Compound & Theory & Remark & Hole barrier [eV] \\
\hline
Au$_{3}$Si/a-ZrO$_{2}$ & r²SCAN with HSE06 band edges & a learned potential made the glass; doubtful & 3.58 \\
1L BiOCl contacted by Nb(100) & r²SCAN+rVV10 with HSE06 band edges & the sheet didn't stay whole; this method failed a lab check: a barrier's change between two contacts, against spectra & 4.09 \\
film of Co$_{2}$Si(101) on Ge$_{4}$As$_{2}$Te$_{7}$(0001) & r²SCAN+rVV10 with HSE06 band edges & this method failed a lab check: a barrier's change between two metals on one substrate & -0.180 \\
a-Al$_{0.6}$Ho$_{0.4}$O$_{1.5}$/GaN insulator-semiconductor interface & r²SCAN with hybrid band edges & a learned potential made the glass; 4f levels left out & 1.04 \\
HfLa on amorphous SiO2 & r²SCAN with HSE06 band edges & a learned potential made the glass; doubtful & 6.14 \\
Ta$_{3}$Bi/a-HfO$_{2}$ & r²SCAN with HSE06 band edges & a learned potential made the glass; doubtful & 4.11 \\
Au$_{3}$Tc/a-ZrO$_{2}$ & r²SCAN with HSE06 band edges & a learned potential made the glass; doubtful & 3.21 \\
1L PbI$_{2}$ contacted by ZrN(100) & r²SCAN+rVV10 with HSE06 band edges & the sheet didn't stay whole; this method failed a lab check: a barrier's change between two contacts, against spectra & 1.28 \\
Ir3Au on amorphous HfO2 & r²SCAN with HSE06 band edges & a learned potential made the glass; doubtful & 3.18 \\
HfMn on amorphous Al2O3 & r²SCAN with HSE06 band edges & a learned potential made the glass; doubtful & 4.88 \\
CoIr on amorphous SiO2 & r²SCAN with HSE06 band edges & a learned potential made the glass; doubtful & 4.46 \\
Pt3Zr on amorphous ZrO2 & r²SCAN with HSE06 band edges & a learned potential made the glass; doubtful & 3.36 \\
a-Ta$_{0.7}$Sc$_{0.3}$O$_{2.2}$/4H-SiC insulator-semiconductor interface & r²SCAN with hybrid band edges & a learned potential made the glass & 2.20 \\
BeNb/a-ZrO$_{2}$ & r²SCAN with HSE06 band edges & a learned potential made the glass; doubtful & 4.07 \\
a-Ga$_{0.7}$Hf$_{0.3}$O$_{1.65}$/4H-SiC insulator-semiconductor interface & r²SCAN with hybrid band edges & a learned potential made the glass & 2.23 \\
Ir$_{3}$Zr/a-ZrO$_{2}$ & r²SCAN with HSE06 band edges & a learned potential made the glass; doubtful & 3.54 \\